α-BiTaO$_4$(010) on top of α-BiNbO$_4$(010) / r²SCAN+rVV10 with HSE06 band edges (remark: this method missed its lab check) / VBM of the film relative to the substrate 0.04 eV
tetragonal zinc silicon arsenide (110) on top of cubic SiGe(110) / r²SCAN+rVV10 (remark: not checked against measurements) / VBM of the film relative to the substrate -0.46 eV / CBM of the film relative to the substrate 0.18 eV
tetragonal BST50(110) [perovskite (100)] on top of cubic carbon(100) / r²SCAN+rVV10 with HSE06 band edges / VBM of the film relative to the substrate -1.95 eV / CBM of the film relative to the substrate -3.95 eV
F-43m InAs(100) on F-43m ZnTe(100), fit 2 / HSE06 / VBM of the film relative to the substrate -0.16 eV